At the r2SCAN ΔSCF on r2SCAN+rVV10 geometries level, a C atom (bonded to 3 H and Si; one of 3 alike) of intact adsorbed SiMe3(OMe) on amorphous HfO₂ with 6.7 OH groups/nm² (θ = 0.84 nm⁻²) (remark: not checked against measurements; one small patch, and a learned potential made the glass) shows an initial-state part of the C 1s shift (relative to C bonded to 3 H and Si in gaseous SiMe3(OMe)) of 0.30 eV. According to r2SCAN ΔSCF on r2SCAN+rVV10 geometries, a C atom (bonded to 3 H and C; one of 2 alike) of intact adsorbed iPrOH on clean Cu(111) (θ = 1.14 nm⁻²) (remark: not checked against measurements) has an initial-state part of the C 1s shift (relative to C bonded to 3 H and C in gaseous iPrOH, a mean over 2 such atoms, after adding the adsorbate-free surface's work function) of 1.04 eV. According to r2SCAN ΔSCF on r2SCAN+rVV10 geometries, a C atom (in CH3; bonded to 3 H, and to Al of the surface) of reacted AlMe2(OiPr) (split into C4H10AlO (on Al and O) and CH3 (on Al)) on bare α-Al₂O₃ (0001) substrate (θ = 0.73 nm⁻²) (remark: not checked against measurements; other products may be lower) has an initial-state part of the C 1s shift (relative to C bonded to 3 H and Al in gaseous AlMe2(OiPr)) of 0.27 eV. At the r2SCAN ΔSCF on r2SCAN+rVV10 geometries level, a C atom (bonded to 3 F and C; one of 2 alike) of intact adsorbed hexafluoroacetylacetone (enol) on clean Cu₂O(111) slab (θ = 0.81 nm⁻²) (remark: not checked against measurements; another termination may be more stable; the surface is metastable, as it has a lower form; includes a rearrangement of the slab; at best metastable, as a reacted form is lower) shows an initial-state part of the C 1s shift (relative to C bonded to 3 F and C in gaseous Hhfac, a mean over 2 such atoms) of -0.49 eV. According to r2SCAN ΔSCF on r2SCAN+rVV10 geometries, a C atom (bonded to 2 O and C) of intact adsorbed EtCOOH on bare TiO₂ anatase (101) surface (θ = 0.86 nm⁻²) (remark: not checked against measurements) has an initial-state part of the C 1s shift (relative to C bonded to 2 O and C in gaseous EtCOOH) of 1.51 eV. At the r2SCAN ΔSCF on r2SCAN+rVV10 geometries level, a C atom (bonded to 3 H and Si; one of 2 alike) of intact adsorbed SiMe2(NMe2)2 on La₂O₃(0001) (hexagonal phase, clean surface) (θ = 0.83 nm⁻²) (remark: not checked against measurements) shows a C 1s core-level shift in the initial-state approximation, referenced to C bonded to 3 H and Si in gaseous Me2Si(NMe2)2 of -0.35 eV. At the r2SCAN ΔSCF level, a vacancy of C next to interstitial H in C (Fd-3m) (charge -3, atom: C with 1 H at 1.11 Å and 3 C at 1.51 Å, 1.1 Å from the defect) (remark: such values missed their lab check; one k-point can split like atoms by about 0.3 eV) shows an initial-state C 1s binding-energy shift with respect to the pristine crystal of -4.23 eV and a ΔEB(C 1s) due to final-state effects (vs. the pristine host) of 0.12 eV. At the r2SCAN ΔSCF level, arsenic on the boron site next to a substitutional carbon impurity at the arsenic site in c-BAs (charge -1, atom: C with 3 B at 1.63 to 1.68 Å and 1 As at 2.16 Å, part of the defect) (remark: such values missed their lab check; one k-point can split like atoms by about 0.3 eV) shows an initial-state C 1s binding-energy shift with respect to the C_As defect with charge -1 of -0.25 eV. According to r2SCAN ΔSCF on r2SCAN+rVV10 geometries, a C atom (in C5H13AlO; bonded to 3 H and Al; one of 2 alike) of reacted AlMe2(OiPr) (inserted into a surface Si-Si bond) on Si(100)-(2×1):H with H–Si–Si–H dimers (θ = 0.85 nm⁻²) (remark: not checked against measurements; other products may be lower) has an initial-state part of the C 1s shift (relative to C bonded to 3 H and Al in gaseous AlMe2(OiPr)) of -0.10 eV. According to r2SCAN ΔSCF on r2SCAN+rVV10 geometries, a C atom (bonded to 3 H and C; C-C 1.52 Å) of intact adsorbed Hf(OEt)4 on clean Mo(110) (θ = 0.65 nm⁻²) (remark: not checked against measurements) has an initial-state part of the C 1s shift (relative to C bonded to 3 H and C in gaseous Hf(OEt)4, 1.52 Å from its heavy neighbour, after adding the adsorbate-free surface's work function) of 0.80 eV. At the r2SCAN ΔSCF on r2SCAN+rVV10 geometries level, a C atom (in CH3Al; bonded to 3 H and Al) of the adsorbed product of the step AlMe2* → AlMe* + Me* (earlier: AlMe3 monomer dissociates at its bond to Me) on clean Ta(110) (θ = 0.81 nm⁻²) (remark: not checked against measurements; the product may have lower forms) shows an initial-state part of the C 1s shift (relative to C bonded to 3 H and Al in gaseous AlMe3, after adding the adsorbate-free surface's work function) of 0.96 eV. At the r2SCAN ΔSCF on r2SCAN+rVV10 geometries level, a C atom (bonded to 2 O and C) of intact adsorbed acetic acid on bare In0.5Ga0.5As(110) (coverage 0.69 per nm²) (remark: not checked against measurements; the alloy is an ordered stand-in) shows a C 1s chemical shift in the initial-state approximation, referenced to carbon bonded to 2 O and one C in the free AcOH molecule of 1.63 eV. At the r2SCAN ΔSCF on r2SCAN+rVV10 geometries level, a C atom (bonded to 3 H and C; 4.2 Å above the adsorbate-free surface's top heavy atom) of intact adsorbed ZnEt2 on clean W(110) (θ = 0.88 nm⁻²) (remark: not checked against measurements; at best metastable, as a reacted form is lower) shows an initial-state part of the C 1s shift (relative to C bonded to 3 H and C in gaseous ZnEt2, after adding the adsorbate-free surface's work function) of 0.64 eV. At the r2SCAN ΔSCF on r2SCAN+rVV10 geometries level, a C atom (bonded to 2 C and O) of intact adsorbed acetylacetone (enol) on bare Si0.5Ge0.5(100), with buckled dimers (p(2×2)) (coverage 0.82 per nm²) (remark: not checked against measurements; one random arrangement of the alloy) shows an initial-state part of the C 1s shift (relative to C bonded to O and 2 C in gaseous Hacac, 1.31, 1.38 and 1.49 Å from its heavy neighbours) of 0.00 eV.